First-principles data

When the band of the torsion of OH bonded to Si (mixed with the bend of OH bonded to Si; one mode per cell) at the reacting site after the step O-HfI3* + NH3 → O-HfI2(NH2)* + HI (earlier: HfI4 binds at O-H and loses I as HI) on α-cristobalite SiO2(101) with 4.9 single silanols per nm² (1.6 nm² cell) is calculated with DFT (PBEsol) (remark: such values missed their lab check in r2SCAN+rVV10; another conformer than in r2SCAN+rVV10; the product may have lower forms), the harmonic wavenumber is 938 cm-1.